Computed values

A (100)-oriented surface of tetragonal niobium manganese phosphide (NbMn<sub>4</sub>P<sub>2</sub>) (space group P4<sub>2</sub>/mnm) (film 10.0 angstroms in thickness) was studied in MACE-MPA-0 (machine-learned potential), where its E<sub>surf</sub> equals 1.95 J m-2. Within PET-MAD-S 1.6 (machine-learned potential), a (100)-oriented surface of monoclinic Pd-Au-In compound Pd<sub>4</sub>AuIn (space group C2/m) (film 8.4 angstroms in thickness) is found to have an E<sub>surf</sub> of 1.61 J m-2. A (11-20)-oriented surface of hexagonal sodium beryllium phosphide (NaBeP) (space group P-6m2) (film 14.6 angstroms in thickness) was studied in r²SCAN, where its E<sub>surf</sub> equals 1.00 J m-2. The (110) surface of Zn3S2Se (space group Cmc21) (3.8 Å film) was studied in MACE-MPA-0 (machine-learned potential), where its E<sub>surf</sub> equals 0.26 J m-2.